Simulation summary

α-cristobalite germanium(IV) oxide in P4₁2₁2, -2.4% uniaxial strain along [110], other dimensions held
functional: DFT-LDA
hole mass (harmonic mean over directions): 2.206 m_e
energy relative to the unstrained cell: 1.079 meV/atom
uniaxial stress, positive in tension: -0.940 GPa

C₁₇H₂₂B₁₀ in P-1, at 0.5 GPa
functional: PBEsol+D3(BJ)
remark: doubtful
hole mass (harmonic mean over directions): 4.189 m_e